* Mg4Au3Bi [R-3m, no. 166], neutral carbon at an interstitial site (C_i), supercell size: 32 atoms, reference: pure elements: MACE-MPA-0 (machine-learned potential) formation enthalpy 2.9 eV
* TiSnS4 [P3m1], neutral Sn vacancy (site 2 of 2), 36-atom cell, from the pure elements: N12 (remark: doubtful: it includes the strain energy of another functional's geometry) formation enthalpy 6.3 eV
* MgSc2InN [P4/mmm, no. 123], neutral scandium on the magnesium site (Sc_Mg), supercell size: 30 atoms, reference: pure elements: PBEsol formation enthalpy -1.2 eV
* SrMg11Ni [P-1, no. 2], neutral nitrogen at an interstitial site (N_i), supercell size: 26 atoms, reference: pure elements: PBEsol formation enthalpy -1.2 eV
* Ti5In6 [Immm, no. 71], neutral titanium vacancy (V_Ti) (site 2 of 3), 33-atom simulation cell, Ti-rich chemical potentials: MACE-MPA-0 (machine-learned potential) formation enthalpy -0.6 eV
* La2NiZnO6 [C2/m], neutral O vacancy (5-fold site), 40-atom cell, from the pure elements: r²SCAN+rVV10 (remark: doubtful: it includes the strain energy of another functional's geometry) formation enthalpy 2.8 eV
* Ba2Pd3AgSb4 [P-4m2, no. 115], neutral antimony vacancy (V_Sb) (site 1 of 3), supercell size: 30 atoms, reference: pure elements: HSE06 (remark: doubtful: it includes the strain energy of another functional's geometry) formation enthalpy 1.3 eV
* VPd14Ga [P4/mmm, no. 123], neutral palladium vacancy (Vac_Pd) (site 3 of 5), supercell size: 32 atoms, reference: pure elements: r²SCAN formation enthalpy 1.4 eV
* Cs2LiTlCl6 [Fm-3m, no. 225], neutral chlorine vacancy (V_Cl), supercell size: 30 atoms, reference: pure elements: PBEsol formation enthalpy 1.6 eV
* PdCuSn2 [P-3m1], neutral Sn-on-Cu antisite, 36-atom cell, from the pure elements: HSE06 (remark: doubtful: it includes the strain energy of another functional's geometry) formation enthalpy 1.1 eV
* ScHfN2 [P63/mmc, no. 194], neutral boron at an interstitial site (B_i), supercell size: 32 atoms, reference: pure elements: HSE06 (remark: doubtful: it includes the strain energy of another functional's geometry) formation enthalpy 3.7 eV
* RhPt2Bi4 [C2/m, no. 12], neutral bismuth on the rhodium site (Bi_Rh), supercell size: 28 atoms, reference: pure elements: PBEsol formation enthalpy 2.2 eV
* Ba2Ir3O8 [C2/m, no. 12], neutral oxygen vacancy (V_O) (site 2 of 3), supercell size: 26 atoms, reference: pure elements: SevenNet-0 (machine-learned potential) formation enthalpy 2.8 eV
* Sn3Si4C3 [Cm], neutral Sn vacancy (site 1 of 3), 30-atom cell, from the pure elements: LDA (remark: doubtful: it includes the strain energy of another functional's geometry) formation enthalpy -0.9 eV
* MgTi2Pt2CuZn2 [P-4m2, no. 115], neutral zinc on the titanium site (Zn_Ti), supercell size: 32 atoms, reference: pure elements: PBEsol formation enthalpy 0.9 eV
* ZrNiInSe3 [Cmcm, no. 63], neutral nickel on the zirconium site (Ni_Zr), supercell size: 36 atoms, reference: pure elements: PBEsol formation enthalpy 4.2 eV
* Mg2SiTe4 [I-42m], neutral Si vacancy, 56-atom cell, from the pure elements: MACE-MPA-0 (machine-learned potential) formation enthalpy 2.9 eV
* WAl3 [Pmm2, no. 25], neutral tungsten vacancy (V_W), 32-atom simulation cell, W-rich chemical potentials: PBEsol formation enthalpy 1.3 eV
* BaMg4In8 [C2/m, no. 12], neutral magnesium vacancy (V_Mg), supercell size: 26 atoms, reference: pure elements: MS1 (remark: doubtful: it includes the strain energy of another functional's geometry) formation enthalpy 0.6 eV
* MgTi2C [R-3m, no. 166], neutral magnesium on the titanium site (Mg_Ti), supercell size: 28 atoms, reference: pure elements: HSE06 (remark: doubtful: it includes the strain energy of another functional's geometry) formation enthalpy 2.0 eV
* ordered PbSe0.5Te0.5 [C2/m, no. 12], neutral selenium on the lead site (Se_Pb) (site 1 of 2), supercell size: 36 atoms, reference: pure elements: PET-OMat-S (machine-learned potential) formation enthalpy 1.9 eV
* Ag2SnSe3 [Cm], neutral Se vacancy (next to 2 Ag and 2 Sn), 36-atom cell, from the pure elements: HSE06 formation enthalpy 1.9 eV
* RbBrCl2 [P63/mmc, no. 194], neutral rubidium vacancy (V_Rb), supercell size: 32 atoms, reference: pure elements: BEEF-vdW (remark: doubtful: it includes the strain energy of another functional's geometry) formation enthalpy 4.9 eV
* Na2AgSbBr6 [R3, no. 146], neutral sodium interstitial (Na_i), supercell size: 30 atoms, reference: pure elements: PBEsol formation enthalpy -0.6 eV